At the DD-PBE0 on HSE06 geometries level, a C substitutional on O (C(O)) in MgO (space group Fm-3m) (charge +3, spin 1/2, about Cs symmetry, nucleus: Mg with 5 O at 1.96 to 2.15 Å and 1 C at 2.19 Å, 2.19 Å from the atom with the most spin, mean of 2 alike) (remark: this charge is never the stable one; the isotropic part lacks core polarization) shows an isotropic ²⁵Mg hyperfine coupling a of 0.23 MHz and an axial ²⁵Mg hyperfine coupling b (A∥ = a + 2b) of -0.62 MHz.